Calculated properties

initially bare W(110), then modified (added O: 4.7 per nm²), recoil ejection of W from the surface, kick along the outward normal to the W atom, which has 10 W-W and 2 W-O bonds to the surface and lies 1.15 Å below the highest atom, 0.85 nm² cell at 0 K
functional: r²SCAN molecular dynamics
remark: not checked against measurements; the free atom's calculated spin isn't the real one's
estimated kinetic energy remaining in the outward motion of W once free of the surface, given a recoil of 12.58 eV: 0.23 eV
estimated kinetic energy remaining in the outward motion of W once free of the surface, given a recoil of 13.27 eV: 0.96 eV
estimated kinetic energy remaining in the outward motion of W once free of the surface, given a recoil of 15.66 eV: 3.27 eV

dissociation of adsorbed CH$_{3}$N(CH$_{3}$)CH$_{2}$C(CH$_{3}$)O into CH$_{3}$CCH$_{2}$N(CH$_{3}$)CH$_{3}$* and O* on Al-terminated Ni$_{2}$Al$_{3}$(10-11)
functional: harmonic transition-state theory on rev-vdW-DF2
remark: this method missed its lab check on barriers; the barrier may be far too high, as the path may not begin at the reactant's lowest pose
log10 of the forward rate constant in s⁻¹ at 200 °C: 3.7
log10 of the forward rate constant in s⁻¹ at 300 °C: 5.4
log10 of the forward rate constant in s⁻¹ at 400 °C: 6.6
common logarithm of the rate constant of the back reaction in s⁻¹ per site, at 300 °C and unit coverages: -7.4
log10 of the reactive sticking coefficient at 300 °C: 0.0

monoclinic (P21/c) ZrO2 with Sc on 12.5% of the cation sites and compensating vacancies on 3.12% of the O sites, clamped to the polar phase's (001) plane at +2% biaxial strain, in its own lowest orientation, one quasi-random Zr28Sc4O62 cell
functional: DFT-LDA
remark: not checked against measurements
average low-frequency dielectric constant at constant strain: 18.6
strain-clamped static permittivity along the film normal, with both the long axis and the twofold axis in the plane of the film: 20.5
one third of the trace of the optical dielectric tensor: 5.16
smallest principal component of the clamped static dielectric tensor: 16.0
middle principal static relative permittivity at fixed strain: 19.2
ε$_{max}$^S (static, largest principal value): 20.5

bare Ge(100), with buckled dimers (p(2×2)), band of the rock of CH3 bonded to C (mixed with the rock of CH3 bonded to N; C-C stretch of CH3 bonded to C; the highest in wavenumber of 3 such; 5 modes per cell) at the reacting site after the step Hf(NEtMe)4 → Hf(NEtMe)3* + NEtMe*, 1.3 nm² cell
functional: GGA-PBEsol
remark: not checked against measurements; another conformer than in r2SCAN+rVV10; the product may have lower forms
infrared intensity I$_{⊥}$ (per cell, field perpendicular to the surface plane): 2.6 km/mol

sphalerite (ZnS), interstitial indium diffusion, path: the lowest for long-range travel, charge +1
functional: HSE
remark: a rival form or path lies close; not checked against measurements
migration volume (positive if pressure raises the barrier): 5.2 Å³
dE_m/dε for in-plane biaxial strain, (001) plane (ε > 0 in tension, min. over orientations): -27 meV/%
dE_m/dε for in-plane biaxial strain, (001) plane (ε > 0 in tension, max. over orientations): -7 meV/%
minimum strain derivative of the migration barrier over orientations, uniaxial stress along [110] (tensile strain positive): -70 meV/%
maximum strain derivative of the migration barrier over orientations, uniaxial stress along [110] (tensile strain positive): 51 meV/%

amorphous oxide of In and Zn in the atomic ratio 2:1, In atom (bonded to 5 O; to 6 O without the defect; 2.81 Å from the defect) at an O vacancy holding one H (charge +1; as H on metal; the missing O was bonded to 3 In and 1 Zn; nearest metals Zn at 2.0 Å, In at 2.1 Å, In at 2.2 Å, In at 2.8 Å and In at 3.5 Å)
functional: r²SCAN
remark: not checked against measurements; a learned potential made the glass; without the cell's charged background, about 0.2 eV higher per unit of positive charge; with the core hole its sign may differ
initial-state In 1s binding energy relative to the average for indium in the defect-free film: 0.14 eV
In 1s binding energy shift without final-state effects, relative to the same atom in the absence of the defect: 0.05 eV

amorphous oxide of In and Ga in the atomic ratio 2:1, O atom (bonded to 3 In and 1 Ga; 3.66 Å from the defect) at an O vacancy (charge +2; the missing O was bonded to 4 In; nearest metals In at 2.2 Å, In at 2.4 Å, In at 2.6 Å, In at 2.7 Å and In at 3.5 Å)
functional: LAK on r²SCAN geometries
remark: such values missed their lab check; a learned potential made the glass
¹⁷O quadrupole coupling C_Q (eQV_zz/h): 1.75 MHz

amorphous oxide of Ga and Zn in the atomic ratio 1:1, Zn atom (with a share of the trapped electrons; neighbours O at 1.95, 2.08 and 2.13 Å; nearest metal Ga at 2.40 Å; 1.39 Å from the defect) at an O vacancy (charge 0; the missing O was bonded to 2 Ga and 1 Zn; nearest metals Zn at 1.4 Å, Ga at 1.7 Å, Ga at 3.0 Å, Ga at 3.1 Å and Ga at 3.4 Å)
functional: r²SCAN ΔSCF
remark: not checked against measurements; a learned potential made the glass
Zn 2p core-level shift (CLS) from the mean Zn binding energy in the pristine film: -0.22 eV

pristine monoclinic HfO$_{2}$(001), surface O atom (bonded to 2 Hf, and to Al of the adsorbate; 0.1 Å above the adsorbate-free surface's top heavy atom) beside intact adsorbed AlMe2Cl, adsorbed at an areal density of 0.95/nm²
functional: r²SCAN+rVV10
remark: the surface is metastable, as it has a lower form; a bond of the surface opens
smallest bond length d(O–Hf): 2.03 Å
longest O–Hf bond length: 2.17 Å
O(surface)-Al(adsorbate) bond distance: 1.80 Å

reconstructed amorphous Al$_{2}$O$_{3}$ with F, one impact of a neutral 25 eV H atom, incident along the surface normal, aim point 0.1 Å from the topmost Al, trajectory 0.84 Å from F (1.3 Å above the top) and 0.10 Å from a top Al, T = 0 K, at peak force on the projectile
functional: r²SCAN molecular dynamics
remark: one trajectory, not a mean; a learned potential made the glass
projectile force F$_{proj}$: 78.4 eV/Å
instantaneous distance of the projectile from the nearest aluminum atom: 0.74 Å
projectile depth below the topmost host atom (negative if above): -0.67 Å
E$_{kin}$ of the projectile: 2.90 eV

clean Y$_{2}$O$_{3}$(111) surface of the bixbyite phase, reaction Y(OCH3)* + CH3OH(g) → Y(OCH3)2* + H* (on O) at a top Y atom (originally bonded to 5 O), 1.94 nm² supercell
functional: rev-vdW-DF2//r²SCAN+rVV10
remark: not checked against measurements; a state may be metastable
reaction energy for uptake of the ligand: -1.60 eV

monoclinic ZrO2 [P21/c], Cd on Zr's site, net spin 1 μB at charge +1 and 0 μB at charge 0
functional: HISS
remark: the same atoms are lower as another defect; such values missed their lab check
emission FWHM at 0 K for electron capture in charge state +1: 0.59 eV